Calculated properties

At the DFT (PBEsol) level, γ-Nb4N3 (space group I4/mmm) (-3.6% biaxial strain in the (001) plane) shows a strain normal to the (001) plane of 1.642 %.

At the DFT (PBEsol) level, rutile-type zirconia ((001) plane strained biaxially by +1.2%) shows a strain normal to the (001) plane of -0.749 %.

According to DFT (PBEsol), Hf2N (space group P42/mnm) (+0.75% biaxial strain in the (001) plane) has a strain normal to the (001) plane of -0.384 %.

According to DFT (PBE), Ba₂SrPbO (space group #123) ((001) plane strained biaxially by +3.6%) has a strain normal to the (001) plane of -2.729 %.

According to DFT (PBEsol), YNi₂Si₂ (space group #139) ((001) plane strained biaxially by +2.25%) has a strain normal to the (001) plane of -1.985 %.

At the DFT (PBE) level, SrCu₂O₂ (space group #141) ((001) plane strained biaxially by +3%) shows a strain normal to the (001) plane of -2.064 %.

At the DFT (PBEsol) level, CuAu-ordered Ga₂AsP ((001) plane strained biaxially by -3%) shows a strain normal to the (001) plane of 2.625 %.

At the DFT (PBEsol) level, perovskite SrTaNO₂ ((001) plane strained biaxially by -1.2%) shows a strain normal to the (001) plane of 0.582 %.

According to DFT (PBE), Ta₄C₅ (space group #87) ((001) plane strained biaxially by +2%) has a strain normal to the (001) plane of -0.979 %.

According to DFT (PBEsol), InAlSb₂ (space group #115) ((001) plane strained biaxially by +1.5%) has a strain normal to the (001) plane of -1.624 %.

According to DFT (PBEsol), AgCuGa₂Se₄ (space group #82) ((001) plane strained biaxially by -2%) has a strain normal to the (001) plane of 2.619 %.

According to DFT (PBEsol), Ag₂Cu₂Al (space group #107) ((001) plane strained biaxially by -0.8%) has a strain normal to the (001) plane of 1.502 %.